Computed values

Task: estimate the r2SCAN+rVV10 result for the etch step (*O)SiF3 + CF4(g) → *OCF3 + SiF4(g) (CF4 breaking the last Si-O back bond; once the site has reacted with 1 HF) on amorphous SiO₂ with 4.1 × 10¹⁴ F atoms/cm² (Si site, reactant r(Si-F) = 1.56, 1.57, 1.57 Å and r(Si-O) = 1.61 Å, rupture of the 1.61 Å bond, A_cell = 1.45 nm²) (remark: one edge is a state of the slab's back; one patch of a glass that a learned potential made; one site of one small amorphous model; the surface is metastable, as it has a lower form).
Answer: highest occupied level of the slab relative to the vacuum level before reaction -8.87 eV, E_LUMO − E_vac of the slab before reaction -2.41 eV and highest occupied eigenvalue of the reacted slab, referenced to the vacuum level, with no gas-phase products present -8.86 eV

Task: estimate the G0W0 from r2SCAN + r2SCAN relaxation energies result for Ti_Li in ferroelectric lithium metaniobate (remark: less sure for a partly filled d or f shell; the host's gap is unsure; not converged with the cell's size; not checked against measurements).
Answer: (+3/+2) defect level above the top of the valence band 4.12 eV

Q: What does HSE06 on r2SCAN geometries give for an In atom (bonded to 5 O; 3.18 Å from the defect) at interstitial H (charge -1; as a hydroxyl; nearest metals Ga at 2.4 Å, Zn at 2.6 Å, Zn at 2.6 Å, In at 2.8 Å and Ga at 2.9 Å) in amorphous In-Ga-Zn oxide (In:Ga:Zn = 2:2:1) (remark: such values missed their lab check, which had only other elements; a learned potential made the glass; it may ionize in a larger cell; metals trap two of the electrons, and in HSE06 such forms are almost never as stable as charge +1; the sign means little, as η is near 1)?
A: The nuclear quadrupole interaction constant C_Q(¹¹⁵In) is 229 MHz.

Task: estimate the r2SCAN-D4//ωB97X-D3(BJ) result for the gas-phase dissociative electron attachment e⁻ + MoCpH2 → MoCpH + H⁻ (remark: not checked against measurements; a ground state's spin is unsure).
Answer: minimum energy thermochemically required for the reaction at 0 K 2.15 eV

Q: What does BEEF-vdW on rescaled rev-vdW-DF2 geometries give for Ta substituting for one Si atom at a depth of 4.5 Å in Si-terminated CoSi₂(111) (remark: the same calculation in rev-vdW-DF2 missed its lab check on pure metals; the thin clean slab is slightly more stable with its upper planes slid)?
A: The formation energy of substitutional Ta on the Si site (referenced to the elemental solids) is 0.59 eV and the segregation energy relative to the equivalent site 6.1 Å below the surface (negative if this site is favored) is 0.02 eV.

Task: estimate the transition-state theory on r2SCAN+rVV10 result for the reaction CH3* + H* → CH4(g) (recombinative desorption) at two bonded surface atoms (Ga-CH3 and N-H) on otherwise clean GaN(11-20) (1.14 nm² cell) (remark: this method missed its lab check on barriers).
Answer: log₁₀ of the first-order rate constant for barrier crossing at 700 °C, in s⁻¹ 2.8, log₁₀ of the first-order rate constant for barrier crossing at 900 °C, in s⁻¹ 4.6 and log₁₀ of the first-order rate constant for barrier crossing at 1100 °C, in s⁻¹ 5.8

Q: What does r2SCAN ΔSCF on r2SCAN+rVV10 geometries give for an Al atom (bonded to 3 Cl, and to 2 O of the surface) of intact adsorbed AlCl3 on pristine surface of amorphous InGaZnO₄ (surface coverage 0.86 nm⁻²) (remark: not checked against measurements; one small patch, and a learned potential made the glass)?
A: The Al 2p3/2 chemical shift referenced to the aluminum atom bonded to 3 Cl in the free AlCl₃ molecule is -1.90 eV, the initial-state contribution to the Al 2p3/2 core-level shift relative to Al bonded to 3 Cl in gas-phase AlCl₃ is -0.55 eV and the final-state term of ΔBE(Al 2p3/2) vs. gas-phase AlCl₃ (reference Al bonded to 3 Cl) is -1.35 eV.

Q: What does ωB97M-V//ωB97X-D3(BJ) give for the Br⁻ + CuBr⁺ ion-pair channel of gas-phase CuBr₂ under electron impact (remark: not checked against measurements; the double hybrid and the other functionals disagree)?
A: The minimum energy thermochemically required for the reaction at 0 K is 8.22 eV.

Q: What does r²SCAN give for an In atom (bonded to 6 O; 3.40 Å from the defect) at interstitial H (charge -1; as H on metal; nearest metals In at 1.7 Å, Ga at 2.6 Å, Zn at 2.7 Å, Ga at 2.8 Å and Zn at 3.1 Å) in amorphous indium gallium zinc oxide with an atomic ratio of In:Ga:Zn = 2:1:3 (remark: not checked against measurements; a learned potential made the glass; usually not the lowest form at this charge; includes a lasting rearrangement of the glass; without the cell's charged background, about 0.2 eV higher per unit of positive charge; with the core hole its sign may differ)?
A: The initial-state ΔBE(In 1s) vs. the In mean in the defect-free film is 0.40 eV and the initial-state In 1s core-level binding energy shift relative to the same atom in the defect-free structure is 0.20 eV.

Task: estimate the PBEsol + Landauer transport result for B at the Σ7 (321)[-111] symmetric tilt grain boundary in fcc Rh (interstitial, 3.7 solute atoms per nm²) (remark: the same calculation in r2SCAN missed its lab check on pure metals' clean boundaries; may not be converged).
Answer: Δγ_GB (specific resistance change from the clean GB) -0.025 fΩ m², areal resistance 0.482 fΩ m², average electron reflection coefficient 52.5 % and G/A (Landauer) 1.089 ×10¹⁵ S/m²

Q: What does PBE0-D3(BJ)//ωB97X-D3(BJ) give for dissociative electron attachment to gas-phase ReS₂ yielding S⁻ and ReS (remark: not checked against measurements; a ground state's spin is unsure)?
A: The minimum energy thermochemically required for the reaction at 0 K is 2.96 eV.

Task: estimate the r2SCAN-D4/SMD//B3LYP-D4 result for rupture of the In–O bond of In(OH)₂(H₂O)-OIn(OH)₂(H₂O) (a molecular model of In₂O₃) on attack by acetic acid in water (3 added explicit waters, c(etchant) = 1 mol/L, via initial addition of the new group to the metal) (remark: this method missed its lab check; includes the metal's uptake of water; the metal may hold too few waters; forms with a further bridge, which can be much lower, were left out).
Answer: free energy of the pre-reaction complex with respect to the isolated reactants at 25 °C -67.5 kJ mol⁻¹, G(TS1) − G(separated reactants) for In–O formation at 25 °C -59.2 kJ mol⁻¹, Gibbs free energy of the intermediate (bond intact, new non-water ligand on the metal) relative to the separated reactants at 25 °C -80.3 kJ mol⁻¹, Gibbs energy of the second transition state relative to the separated reactants (In-O forms and In-O breaks, 25 °C) -51.2 kJ/mol and ΔG of the product complex vs. separated reactants (25 °C) -63.2 kJ mol⁻¹

Q: What does CCSD(T)//ωB97X-D3(BJ) give for the gas-phase dissociative ionization e⁻ + NbO(OMe) → NbO⁺ + OCH3 + 2 e⁻ (remark: not checked against measurements; some of this molecule's thresholds have a large triples correction)?
A: The minimum energy thermochemically required for the reaction at 0 K is 11.42 eV.

Q: What does r²SCAN give for the C_Al–F_O pair in alpha-aluminum(III) oxide (charge 0, atom: O with 1 C at 1.52 Å and 3 Al at 1.95 to 2.10 Å, 1.5 Å from the defect)?
A: The net Bader charge on O in the ground state is -1.40 e and the change in O Bader charge relative to the perfect crystal is 0.27 e.

Q: What does scalar-relativistic r2SCAN give for an isolated pair of neutral B and Ta atoms (lowest electronic state found)?
A: The HOMO energy at 1.6 Å is -4.76 eV and the HOMO energy at 1.8 Å is -4.56 eV.

Task: estimate the HSE06 on r2SCAN geometries result for an O atom (bonded to 2 In and 1 Ga at 1.95 to 2.16 Å) in amorphous ternary oxide containing indium and gallium in a mole ratio of 1 to 1 (melt-quench model no. 4, without defects) (remark: such values missed their lab check; a learned potential made the glass).
Answer: ¹⁷O quadrupole coupling C_Q (eQV_zz/h) 4.98 MHz

Task: estimate the r2SCAN+rVV10 result for Ni ad-cluster of 5 atoms on W(110) (minimum-energy piled-up or vertical arrangement).
Answer: shortest Ni-Ni internuclear distance in the cluster 2.28 Å, shortest distance to a surface W atom 2.38 Å, Q_Bader of the cluster -1.38 e, total Hirshfeld spin moment of the cluster 1.2 μ_B and cluster–support adhesion energy, E_adh (gas-phase cluster fixed in the adsorbed geometry as reference, positive for binding) 13.44 eV

Q: What does r2SCAN+rVV10 give for a free-standing (112) film of 8 cation layers cut from tetragonal (P42/nmc) Hf0.5Zr0.5O2 (indexed on a 3.6 × 3.6 × 5.2 Å cell, Hf and Zr in alternate planes, at +3% biaxial strain, bare) (remark: not checked against measurements; it may have no barrier to the lower form; only metastable)?
A: The layer-resolved ECoN averaged over both slab faces, cation layer 1 from the surface is 4.75, the layer-resolved ECoN averaged over both slab faces, cation layer 2 from the surface is 5.7, the layer-resolved ECoN averaged over both slab faces, cation layer 3 from the surface is 6.8 and the layer-resolved ECoN averaged over both slab faces, cation layer 4 from the surface is 6.4.

Q: What does ωB97M-V//ωB97X-D3(BJ) give for gaseous InMe2(CH2SiMe3) (name: dimethyl(trimethylsilylmethyl)indium)?
A: The cation energy change on optimisation from the neutral molecule's geometry is -0.88 eV.

Q: What does LAK on r2SCAN geometries give for an O atom (bonded to 2 In, 1 Ga and 1 Zn; 3.26 Å from the defect) at interstitial H (charge -1; as H on metal; nearest metals Zn at 1.5 Å, Ga at 2.1 Å, In at 2.6 Å, In at 3.2 Å and Ga at 3.5 Å) in amorphous indium gallium zinc oxide with an atomic ratio of In:Ga:Zn = 2:1:1 (remark: such values missed their lab check; a learned potential made the glass; usually not the lowest form at this charge)?
A: The ¹⁷O quadrupole coupling C_Q (eQV_zz/h) is -3.77 MHz.

Task: estimate the HSE06 on r2SCAN geometries result for an O atom (neighbours Ga at 1.81 Å (which has 4 O), Ga at 1.84 Å (4 O), Zn at 1.97 Å (4 O); 2.55 Å from the defect) at interstitial H (charge 0; as H on metal; nearest metals Zn at 1.7 Å, Ga at 2.8 Å, Ga at 2.8 Å, Zn at 3.0 Å and Zn at 3.1 Å) in amorphous indium gallium zinc oxide with an atomic ratio of In:Ga:Zn = 1:3:2 (remark: a learned potential made the glass; the structure isn't a minimum in HSE06; this form is never the stable one in HSE06).
Answer: ¹⁷O Fermi contact term -54.9 MHz, smallest-magnitude principal component of the oxygen-17 hyperfine interaction -46.0 MHz, principal ¹⁷O hyperfine coupling constant of intermediate magnitude -46.1 MHz and largest-magnitude principal value of the ¹⁷O hyperfine tensor -72.5 MHz

Task: estimate the transition-state theory on optB88-vdW//r2SCAN+rVV10 (no better than guessing on published processes) result for the initial uptake of tetrakis(dimethylamido)hafnium after the inhibitor (dimethylamino)trimethylsilane (100 Pa; a layer with a one-molecule gap in each cell wherever it stays, which leaves SiOCH with none) on bare W(110) versus methylated amorphous SiO2 (a model of SiOCH), with 2.8 Si-CH3 and 1.4 OH per nm² (precursor at 10 Pa) (remark: r2SCAN+rVV10 missed its lab check on sticking probabilities; first steps on ideal surfaces, not a film's selectivity; one patch of a glass that a learned potential made; the slab may have a lower form; this approach missed its lab check on selectivity; uptake on SiOCH may be too high; uptake on W(110) may be too high).
Answer: lg of the substrate-to-substrate uptake rate ratio, W(110) divided by SiOCH, T = 150 °C 0.0, lg of the substrate-to-substrate uptake rate ratio, W(110) divided by SiOCH, T = 250 °C 0.0 and lg of the substrate-to-substrate uptake rate ratio, W(110) divided by SiOCH, T = 350 °C 0.0

Q: What does r2SCAN-D4//ωB97X-D3(BJ) give for the gas-phase reaction of PtCl₂(CO)₂ with CH₄ giving the oxidative-addition product PtH(CH₃)Cl₂(CO)₂ (remark: the same calculation in ωB97M-V missed its lab check on activation energies)?
A: The activation enthalpy ΔH‡ at 298 K for the singlet pathway from isolated reactants is 212.9 kJ mol⁻¹.

Q: What does r2SCAN ΔSCF give for an In atom (with a share of the trapped electrons; neighbours O at 2.16, 2.17, 2.21 and 2.25 Å; nearest metal Zn at 2.62 Å; 2.85 Å from the defect) at interstitial H (charge -1; as a hydroxyl; nearest metals Zn at 2.4 Å, Zn at 2.4 Å, Zn at 2.6 Å, In at 2.9 Å and In at 3.0 Å) in amorphous In-Ga-Zn oxide (In:Ga:Zn = 2:1:2) (remark: not checked against measurements; a learned potential made the glass; it may ionize in a larger cell; metals trap two of the electrons, and in HSE06 such forms are almost never as stable as charge +1; includes a lasting rearrangement of the glass; without the cell's charged background, about 0.2 eV higher per unit of positive charge)?
A: The indium 3d core-level binding energy minus its mean value in the film without defects is -0.76 eV.

Q: What does rev-vdW-DF2 give for the reaction CH2CHCH2* + O* → CH2CCH2* + OH* on Cu(111) (remark: not checked against measurements)?
A: The reaction energy at infinite separation of the adsorbed species is 0.37 eV.

Task: estimate the GGA-PBEsol result for V_Al in rhombohedral Al₅Mo (R3̄c) (remark: the same calculation in r2SCAN missed its lab check on diffusion in compounds).
Answer: migration barrier perpendicular to the c axis 0.47 eV, activation energy for diffusion in the basal plane (formation + migration), stoichiometric crystal at 300 °C 1.37 eV, c-axis migration barrier 0.64 eV and E_a of diffusion along [001], formation energy included, stoichiometric material at 300 °C 1.54 eV

Q: What does optB88-vdW//r2SCAN+rVV10 give for the reaction [C6H6N]* + Ru(EtCp)2 → EtCp* + [C6H6N]Ru(EtCp)* (Ru(EtCp)2 = bis(ethylcyclopentadienyl)ruthenium) at a full inhibitor layer of aniline (bound by aniline + OH* → C6H6N* + H2O; 2.3 per nm²) on hydroxylated monoclinic ZrO2(-111), with 4.5 bridging OH per nm² (1.33 nm² cell) (remark: not checked against measurements)?
A: The reaction energy to the adsorbed products, relative to the separated reactants is 0.61 eV.

Q: What does PBEsol (partly with r2SCAN force constants) + T-matrix and Boltzmann transport give for Hf on Ge's site in diamond-cubic Ge (Fd-3m) (neutral, Hf relaxed off the site, like an interstitial beside a vacancy) (remark: the same calculation in r2SCAN missed its lab check; rough, as its electronic state depends on the k-points; the host's gap nearly or wholly closes in this functional; rough, as an atom is too loosely held to be harmonic; sensitive to a small gap between the defect's levels)?
A: The lattice thermal conductivity at 300 K for a defect concentration of 1 × 10¹⁷ cm⁻³ is 48.8 W/m·K, the lattice thermal conductivity κ_L (300 K, 1e18 defects/cm³) is 43.9 W/m·K, the κ_L at 300 K with 1 × 10¹⁹ defects/cm³ is 29.4 W/m·K and the lattice thermal conductivity (LTC) with 1 × 10^20 defects/cm^3 at T = 300 K is 10.3 W/m·K.

Q: What does RPBE give for rock-salt LuS (Fm-3m) (remark: not checked against measurements)?
A: The square of the Drude plasma energy, (ħω_p)² is 48.5 eV².

Q: What does r2SCAN ΔSCF on r2SCAN+rVV10 geometries give for a C atom (in C6O6W; bonded to O and W; 4.3 Å above the adsorbate-free surface's top heavy atom) of reacted W(CO)6 (inserted into a surface Si-N bond) on non-crystalline Si₃N₄ functionalized with NH₂ at 4.3 groups/nm² and NH at 4.3 groups/nm² (surface coverage 0.86 nm⁻²) (remark: its lab check passed, but had no case like this; one small patch, and a learned potential made the glass; the surface is metastable, as it has a lower form; other products may be lower)?
A: The carbon 1s ionisation energy referred to the adsorbate-free surface's vacuum level after calibration against a single measured line is 289.99 eV.

Task: estimate the ωB97M-V//ωB97X-D3(BJ) result for Cl⁻ formation from gas-phase BCl₂(PH₃)⁻ by neutral loss of BCl(PH₃) (remark: not checked against measurements; a ground state's spin is unsure; a ligand is only loosely held, with no true bond).
Answer: ΔE_diss(0 K) 1.59 eV

Q: What does HSE give for Sn on Mg's site in MgO (Fm-3m) (in its lowest form at each charge) (remark: not checked against measurements)?
A: The change in defect formation energy at -1.5% volumetric strain under hydrostatic deformation, charge state +2, Fermi level at the VBM is 133 meV, the change in defect formation energy at +1.5% volumetric strain under hydrostatic deformation, charge state +2, Fermi level at the VBM is -127 meV, the strain-induced shift in formation energy under -2% in-plane biaxial strain on (001), q = +2, E_F = E_VBM is 353 meV, the strain-induced shift in formation energy under +2% in-plane biaxial strain on (001), q = +2, E_F = E_VBM is -171 meV, the strain-induced shift in formation energy for charge state q = +2 with E_F at the valence band maximum, uniaxial stress along [110], ε = -1% is 122 meV and the strain-induced shift in formation energy for charge state q = +2 with E_F at the valence band maximum, uniaxial stress along [110], ε = +1% is 35 meV.